DFT results

According to HSE06 with spin-orbit coupling, Bi4 Pb5 (space group C2/m) has a SOC-induced band gap narrowing (HSE06) of 0.00 eV. At the HSE06 with spin-orbit coupling level, Bi3 Ca5 O1 (space group I4/mcm) shows a SOC-induced band gap narrowing (HSE06) of 0.00 eV. According to HSE06 with spin-orbit coupling, Al2 Ca1 Si2 (space group P-3m1) has a SOC-induced band gap narrowing (HSE06) of 0.00 eV. At the HSE06 with spin-orbit coupling level, As1 Ga1 In1 P1 (space group R3m) shows a SOC-induced band gap narrowing (HSE06) of 0.08 eV. According to HSE06 with spin-orbit coupling, Bi1 Nb3 (space group Pm-3n) has a SOC-induced band gap narrowing (HSE06) of 0.00 eV. At the HSE06 with spin-orbit coupling level, Bi1 O4 Pt2 (space group I41/a) shows a SOC-induced band gap narrowing (HSE06) of 0.00 eV. According to HSE06 with spin-orbit coupling, Au2 Ba1 Bi2 (space group P21/m) has a SOC-induced band gap narrowing (HSE06) of 0.00 eV. At the HSE06 with spin-orbit coupling level, Sb14 Se8 Te13 (space group R-3) shows a SOC-induced band gap narrowing (HSE06) of 0.33 eV.